DFT results

an isolated pair of neutral As and Sr atoms, lowest electronic state found by scalar-relativistic r²SCAN => E_HOMO at R = 1.3 Å -3.00 eV, E_HOMO at R = 1.4 Å -3.03 eV, E_HOMO at R = 1.5 Å -3.06 eV, E_HOMO at R = 1.6 Å -3.08 eV, E_HOMO at R = 1.8 Å -3.24 eV, E_HOMO at R = 2 Å -3.74 eV
pair of neutral P and Kr atoms in vacuum, best candidate found for the electronic ground state by scalar-relativistic r²SCAN => E_HOMO at R = 1.1 Å -2.96 eV, E_HOMO at R = 1.2 Å -3.08 eV, E_HOMO at R = 1.3 Å -3.22 eV, E_HOMO at R = 1.4 Å -3.38 eV, E_HOMO at R = 1.5 Å -3.52 eV, E_HOMO at R = 1.6 Å -3.65 eV
pair of neutral Zr and Cd atoms in vacuum, best candidate found for the electronic ground state by scalar-relativistic r²SCAN => E_HOMO at R = 0.3 Å -5.04 eV, E_HOMO at R = 0.35 Å -4.19 eV, E_HOMO at R = 0.4 Å -4.19 eV, E_HOMO at R = 0.45 Å -3.78 eV, E_HOMO at R = 0.5 Å -4.13 eV, E_HOMO at R = 0.6 Å -4.02 eV
pair of neutral Li and I atoms in vacuum, best candidate found for the electronic ground state by scalar-relativistic r²SCAN => E_HOMO at R = 0.8 Å -5.25 eV, E_HOMO at R = 0.9 Å -5.08 eV, E_HOMO at R = 1 Å -4.96 eV, E_HOMO at R = 1.1 Å -4.89 eV, E_HOMO at R = 1.2 Å -4.94 eV, E_HOMO at R = 1.3 Å -5.14 eV
pair of neutral K and Ir atoms in vacuum, best candidate found for the electronic ground state by scalar-relativistic r²SCAN => E_HOMO at R = 0.3 Å -4.10 eV, E_HOMO at R = 0.35 Å -4.05 eV, E_HOMO at R = 0.4 Å -3.77 eV, E_HOMO at R = 0.45 Å -3.56 eV, E_HOMO at R = 0.5 Å -3.42 eV, E_HOMO at R = 0.6 Å -3.39 eV
an isolated pair of neutral Fe and Os atoms, lowest electronic state found by scalar-relativistic r²SCAN => E_HOMO at R = 0.3 Å -5.33 eV, E_HOMO at R = 0.35 Å -6.29 eV, E_HOMO at R = 0.4 Å -4.99 eV, E_HOMO at R = 0.45 Å -4.41 eV, E_HOMO at R = 0.5 Å -4.24 eV, E_HOMO at R = 0.6 Å -3.91 eV
pair of neutral He and Mg atoms in vacuum, best candidate found for the electronic ground state by scalar-relativistic r²SCAN => E_HOMO at R = 0.25 Å -4.31 eV, E_HOMO at R = 0.3 Å -4.30 eV, E_HOMO at R = 0.35 Å -4.26 eV, E_HOMO at R = 0.4 Å -4.14 eV, E_HOMO at R = 0.45 Å -3.90 eV, E_HOMO at R = 0.5 Å -3.99 eV
pair of neutral Ca and Ru atoms in vacuum, best candidate found for the electronic ground state by scalar-relativistic r²SCAN => E_HOMO at R = 0.6 Å -3.54 eV, E_HOMO at R = 0.7 Å -3.37 eV, E_HOMO at R = 0.8 Å -4.15 eV, E_HOMO at R = 0.9 Å -5.01 eV, E_HOMO at R = 1 Å -5.74 eV, E_HOMO at R = 1.1 Å -5.82 eV
an isolated pair of neutral Xe and Pt atoms, lowest electronic state found by scalar-relativistic r²SCAN => E_HOMO at R = 0.9 Å -2.16 eV, E_HOMO at R = 1 Å -2.77 eV, E_HOMO at R = 1.1 Å -4.43 eV, E_HOMO at R = 1.2 Å -6.14 eV, E_HOMO at R = 1.3 Å -6.28 eV, E_HOMO at R = 1.4 Å -6.04 eV
pair of neutral Tc and Ru atoms in vacuum, best candidate found for the electronic ground state by scalar-relativistic r²SCAN => E_HOMO at R = 1.3 Å -3.73 eV, E_HOMO at R = 1.4 Å -3.32 eV, E_HOMO at R = 1.5 Å -3.36 eV, E_HOMO at R = 1.6 Å -3.38 eV, E_HOMO at R = 1.8 Å -3.61 eV, E_HOMO at R = 2 Å -3.95 eV
an isolated pair of neutral H and Mn atoms, lowest electronic state found by scalar-relativistic r²SCAN => E_HOMO at R = 0.6 Å -4.77 eV, E_HOMO at R = 0.7 Å -4.68 eV, E_HOMO at R = 0.8 Å -4.55 eV, E_HOMO at R = 0.9 Å -4.41 eV, E_HOMO at R = 1 Å -4.29 eV, E_HOMO at R = 1.1 Å -4.19 eV
isolated system of two neutral zirconium atoms, best candidate found for the electronic ground state by scalar-relativistic r²SCAN => E_HOMO at R = 0.8 Å -5.37 eV, E_HOMO at R = 0.9 Å -5.68 eV, E_HOMO at R = 1 Å -4.84 eV, E_HOMO at R = 1.1 Å -5.10 eV, E_HOMO at R = 1.2 Å -3.80 eV, E_HOMO at R = 1.3 Å -4.11 eV